DFT results

[r2SCAN+U] BiCu3Co4O12 (Im-3): energy above hull = 61 meV/atom, density = 7.49 g/cm³, formation energy with spin-orbit coupling = -0.948 eV/atom